According to MACE-MPA-0+D3(BJ) (machine-learned potential), HfGeO4 (Pmn21) has a formation energy of -2.8 eV/atom. According to PET-OMat-S+D3(BJ) (machine-learned potential), GaSrGeH (P3m1) ((10-10) plane strained biaxially by -1%) has an E_strained − E_unstrained of 1.271 meV/atom and a mean in-plane stress σ∥ (positive = tensile) of -1.135 GPa. At the SevenNet-l3i5 (machine-learned potential) level, AlScO3 (R-3c) shows a single-crystal elastic constant C11 of -2716 GPa, a single-crystal elastic constant C12 of 3312 GPa, a single-crystal elastic constant C13 of 95.89 GPa, a single-crystal elastic constant C33 of 298.5 GPa and a single-crystal elastic constant C44 of -19.85 GPa. At the rev-vdW-DF2 level, PbGaTe (R-3m) shows a computed energy gap of 0.0 eV. At the DFT (PBE) level, GeSiC2 (I-42d) shows a computed energy gap of 1.5 eV. At the PW91 level, Al2NiRu (Cmmm) shows a density of states N(E) averaged over approximately EF ± 0.4 eV of 0.287 states/eV per atom. According to WC, LuHf (P-6m2) (using the HfZr cell parameters) has a density of states N(E) averaged over approximately EF ± 0.2 eV of 1.250 states/eV per atom and an average electron speed at the Fermi level of 2.857 10⁵ m/s. At the DFT-LDA level, Mn2As (P4/nmm) (under uniaxial strain of +2.4% in the [110] direction, other dimensions fixed) shows a density of states N(E) averaged over approximately EF ± 0.2 eV of 0.541 states/eV per atom, a spin polarization P close to the Fermi level of -50.63 % and a largest on-site spin moment of 3.191 Bohr magnetons. In the lab, unstrained Mn2As (tetragonal, P4/nmm) shows an ordered moment of 3.5 μB (for Mn, 290 K, Mn II site).